Within WC, the tetragonal Ba-Mg-Au compound BaMgAu (101) surface (P4/nmm) (film thickness 7.9 Å) (remark: doubtful: it includes the strain energy of another functional's geometry) is found to have a surface energy of 0.65 J/m². A (110) slab of beryllium tin antimonide (BeSnSb2) (roughly 11 angstroms thick, using the ordered phase's crystallographic axes, outermost antimony atoms replaced by bismuth) was studied in DFT-r2SCAN, where its density of states within about 0.2 eV of the Fermi level equals 0.060 states/eV per atom. The (100) surface of TaRuO4 (I41md) (10.2 Å film) was studied in r2SCAN+rVV10, where its density of states within about 0.2 eV of the Fermi level equals 0.199 states/eV per atom, its spin polarisation near the Fermi level equals -99.65 % and its largest spin moment on one atom equals 1.089 μB. the monoclinic Sc3AsTe (100) surface (P2_1/m) (film thickness 19.2 Å) was studied in OFR2 (remark: doubtful: it includes the strain energy of another functional's geometry), where its surface energy equals 1.02 J/m². A neutral missing B atom in triclinic Na2B2Se7 (P-1) (44-site supercell, all Δμ = 0 relative to the elemental phases) was studied in DFT-PBEsol, where its formation energy equals 1.92 eV. Within DFT-r2SCAN, orthorhombic Hf-Sc-Au compound Hf5ScAu8 (Amm2) (remark: doubtful: the average over energy may be far from the value at the Fermi level itself, and can even change the other way) is found to have a density of states within about 0.4 eV of the Fermi level of 0.549 states/eV per atom. A neutral Nb antisite on the Sc site in tetragonal scandium niobium silicide (ScNbSi) (P4/nmm) (24-site supercell, all Δμ = 0 relative to the elemental phases) was studied in PET-MAD-S 1.6 (machine-learned potential), where its formation energy equals 0.51 eV. Within PET-OMat-S (machine-learned potential), the (010) surface of TaW2Mo (Immm) (6.7 Å film) is found to have a surface energy of 3.02 J/m². A neutral Sn vacancy (6-fold site) in Sn2Ge3SiN8 (R3m) (28-atom cell, from the pure elements) was studied in AM05 (remark: doubtful: it includes the strain energy of another functional's geometry), where its formation energy equals 6.92 eV. Within MS-PBEl, a Sb dopant on a Ta site in rhombohedral TaRe3S4Te4 (R3m) (1 out of 4) is found to have a density of states within about 0.4 eV of the Fermi level of 0.391 states/eV per atom. Within SCC-DFTB (tight binding), the 4H hexagonal silver (11-20) surface (film thickness 7.2 Å) is found to have a computed band gap of 0.00 eV. When bulk Ag (Fm-3m) is measured, the band gap is 0 eV (a metal, no gap). Within DFT-r2SCAN, tetragonal Mn10B4GaGe (I422) is found to have a density of states within about 0.4 eV of the Fermi level of 0.498 states/eV per atom, a spin polarisation near the Fermi level of 15.01 %, a largest spin moment on one atom of 2.858 μB and an energy of mixing from Mn5B2Ga and Mn5B2Ge in the I4/mcm structure of -0.491 meV/atom. monoclinic PbTiAlSnO6 (Pm) was studied in MACE-MPA-0 (machine-learned potential) (remark: doubtful: it relaxed to a cell whose proportions differ from the given one's by over 8%), where its bulk modulus equals 72 GPa. Within DFT-HSE06, a B dopant on a Si site (site 5 of 8) in triclinic ordered Si0.5Ge0.1875Sn0.3125 (P1) (1 out of 16) (remark: doubtful: it includes the strain energy of another functional's geometry) is found to have a substitution energy of 1.09 eV. the triclinic Fe-Pd-Ni compound FePdNi3 (001) surface (P-1) (film thickness 10.7 Å) was studied in HSE12s (remark: doubtful: it includes the strain energy of another functional's geometry), where its surface energy equals 1.39 J/m². Within r2SCAN+D3(BJ)-ATM, monoclinic barium silver bismuth sulfide (BaAgBiS3) (P2_1/m) is found to have a mean electron effective mass of 0.40 electron masses. Within DFT-r2SCAN, the tetragonal W-Al compound WAl (100) surface (P4/nmm) (film thickness 13.0 Å) is found to have a density of states within about 0.2 eV of the Fermi level of 0.503 states/eV per atom. The (010) surface of monoclinic KMnF4 (potassium tetrafluoromanganate(III)) (P2_1/c) (film thickness 11.5 Å) was studied in PBEsol+DMFT, where its computed band gap equals 3.13 eV. Within r2SCAN+D3(BJ)-ATM, the tetragonal TiSiSb (100) surface (P4/nmm) (film thickness 9.0 Å) is found to have a work function of 4.35 eV. As substituting for Se in CdZnSSe (Pmn21) (1 in 8) was studied in mBEEF (remark: doubtful: it includes the strain energy of another functional's geometry), where its substitution energy equals 2.34 eV. Within rev-vdW-DF2, NbV3S12 (P1) is found to have a formation energy of -0.82 eV per atom. Within optB88-vdW, an In dopant on a Ca site (site 2 of 2) in two-layer pseudowollastonite (calcium metasilicate) (1 out of 6) is found to have a net spin moment of the cell of 1 μB and a largest spin moment on one atom of 0.517 μB. Within DFT-PBEsol, triclinic Au2C3S3 (P-1) is found to have a formation energy of 0.13 eV per atom. Within rev-vdW-DF2, the (100) surface of orthorhombic ruthenium tungsten oxide (RuWO5) (Pmma) (film thickness 5.8 Å) (remark: doubtful: it includes the strain energy of another functional's geometry) is found to have a surface energy of 1.09 J/m².